Simulation summary

With PBE+D3(BJ), we obtain for the (001) surface of Ca2Sn [Pnma] (9.6 Å film) (remark: doubtful: it includes the strain energy of another functional's geometry) a surface energy γ of 1.13 J m⁻². With WC, we obtain for the Au₂Cu (0001) surface [P3̄m1] (13.3 Å slab) (remark: doubtful: it includes the strain energy of another functional's geometry) a surface energy γ of 0.83 J m⁻². Calculations on the InAlPSb (112̄0) surface [R3m] (8.5 Å slab) with DFT-PBEsol yield a surface energy γ of 0.61 J m⁻². With SCAN, we obtain for the Ga₂Al₃Sb₅ (100) surface [Imm2] (6.5 Å slab) (remark: doubtful: it includes the strain energy of another functional's geometry) a surface energy γ of 0.68 J m⁻². With PET-OMat-S (machine-learned potential), we obtain for the (100) surface of Tl2NiSnTe4 [I-42m] (8.4 Å film) a surface energy γ of 0.10 J m⁻². Calculations on the (10-10) surface of FeSe [P63mc] (6.8 Å film) with DFT-PBE (remark: not the ground state) yield a surface energy γ of -0.44 J m⁻². With DFT-PBEsol, we obtain for the eta-AuSn₄ (110) surface [Ccce] (8.5 Å slab) a surface energy γ of 0.52 J m⁻². Calculations on the (001) face of yttrium orthoniobate (YNbO₄) [P2/c] (8.0 Å slab) with DFT (LDA) (remark: doubtful: it includes the strain energy of another functional's geometry) yield a surface energy γ of 1.40 J m⁻². With PET-OMat-S+D3(BJ) (machine-learned potential), we obtain for the Y₂GaAlN₄ (010) surface [Cm] (5.2 Å slab) a surface energy γ of 1.26 J m⁻². With DFT-PBE, we obtain for the Ga₃Al₂Sb₅ (100) surface [Imm2] (4.3 Å slab) (remark: doubtful: it includes the strain energy of another functional's geometry) a surface energy γ of 0.42 J m⁻². Experimentally, TiO2 (rutile, P42/mnm) has a mean surface energy of 2.2 J/m² (surface enthalpy). With r2SCAN+rVV10, we obtain for the rutile titanium(IV) oxide (110) surface [P4₂/mnm] (6.5 Å slab) a surface energy γ of 0.72 J m⁻². With RPBE, we obtain for the (100) face of yttrium nickel borocarbide (YNi₂B₂C) [I4/mmm] (5.3 Å slab) (remark: doubtful: it includes the strain energy of another functional's geometry) a surface energy γ of 1.95 J m⁻².